Computed values

DFT-HSE06 gives a Re atom occupying a Hf lattice site in m-HfO$_2$ (in its lowest form at each charge) (remark: the supercell may bias an open shell's anisotropy; not checked against measurements) a change in formation energy at a hydrostatic volume change of -1.5% (charge +1, Fermi level at the valence band top) of -110 meV, a change in formation energy at a hydrostatic volume change of +1.5% (charge +1, Fermi level at the valence band top) of 99 meV, a change in formation energy at -2% biaxial strain in the (001) plane (charge +1, Fermi level at the valence band top) of -271 meV, a change in formation energy at +2% biaxial strain in the (001) plane (charge +1, Fermi level at the valence band top) of 170 meV, a change in formation energy at -1% strain under uniaxial stress along [100] (charge +1, Fermi level at the valence band top) of -56 meV and a change in formation energy at +1% strain under uniaxial stress along [100] (charge +1, Fermi level at the valence band top) of 55 meV.